Q: What does r²SCAN give for ordered AuIn0.5Ga0.5 (C2/m)?
A: The ε_1 at 633 nm is -33 and the imaginary part of the dielectric constant at a wavelength of 633 nm is 23.

Q: What does r2SCAN+rVV10 give for C24H26N2O14Zn2 (P-1)?
A: The effective mass of electrons in the layer plane is 26 mₑ, the electron effective mass for density of states calculations is 13 mₑ, the N_C (300 K) is 1.2e+21 cm⁻³, the energy separation to the next conduction band is 1.23 eV, the effective mass of a hole (m*_h) is 25 mₑ and the in-plane hole mass is 30 mₑ.